Simulation summary

1. cubic CuGaMn₄Se₈ (F-43m): r²SCAN copper 3d density of states at the Fermi energy per eV per copper atom 0.28, manganese 3d density of states at the Fermi energy per eV per manganese atom 0.31, gallium 4s density of states at the Fermi energy per eV per gallium atom 0.033, gallium 4p density of states at the Fermi energy per eV per gallium atom 0.040, selenium 4p density of states at the Fermi energy per eV per selenium atom 0.43